First-principles data

| compound | case | method | remark | mean length of the stretching bonds [Å] | Cartesian force constant between the bond's two atoms (along the bond) [eV/Å²] | share of the named motion in the band [%] |
|---|---|---|---|---|---|---|
| OH-terminated α-cristobalite SiO2(101) with 4.9 single Si-OH groups per nm² | band of the Si-O stretch of OH bonded to Si (mixed with the bend of OH bonded to Si; motion of the slab's own bonds; the lower in wavenumber of 2 such; 2 modes per cell) at the reacting site after the step O-H* + HfCp2Me2 → O-Hf(C5H5)2Me* + CH4, cell area 1.6 nm² | r²SCAN+rVV10 | the product may have lower forms | 1.624 | 27.2 | 42 |